Simulation summary

ordered AlAs₀.₅P₀.₅ (space group P4̄m2); GW (G0W0 from r²SCAN); theoretical E_gap: 2.17 eV
ordered Zn₀.₂₅Hg₀.₇₅Te (space group Amm2); PBEsol (remark: without LO-TO splitting); top zone-centre optical mode: 162 1/cm